a shorted capacitor of tetragonal (P4mm) PbTiO3 (001) between RuO2-ended SrRuO3(001) electrodes, 9 cation planes thick, ending in PbO, cubic perovskite SrRuO3 strained to fit the film, abrupt single-domain model, at the interface that the polarization points toward
functional: r2SCAN+rVV10
remark: not checked against measurements
areal number density of film O to electrode Ru contacts: 6.6 per nm²
minimum distance between O in the film and Ru in the electrode: 2.05 Å
average O–Ru contact length (O in the film, Ru in the electrode): 2.05 Å
areal number density of film Pb to electrode Ru contacts: 26.6 per nm²
minimum distance between Pb in the film and Ru in the electrode: 3.35 Å
average Pb–Ru contact length (Pb in the film, Ru in the electrode): 3.35 Å

gas-phase dissociative ionization e⁻ + ZrCl3(OtBu) → ZrCl2(OtBu)⁺ + Cl + 2 e⁻
functional: r2SCAN-D4//ωB97X-D3(BJ)
remark: not checked against measurements
0 K thermochemical threshold energy: 11.90 eV

the reaction Ir(chd)* → Ir(cyclo[CH2CHCHCHCHCH])* + H* on Ir(111), chd: 1,3-cyclohexadiene
functional: RPBE//rev-vdW-DF2
intrinsic activation energy of the surface step, from the adsorbed reactant: 0.87 eV

aqueous ligand substitution [Sn(OH)₄(H₂O)₂] + H₄SiO₄ → [Sn(H₃SiO₄)(OH)₃(H₂O)₂] + H₂O, ligand, in any protonation state: silicate
functional: r2SCAN-D4/SMD//B3LYP-D4 with no outer waters
remark: not checked against measurements, and ωB97M-V/SMD's mean absolute error on binding constants is 8.1 log units
decadic logarithm of Keq at 25 °C: 2.0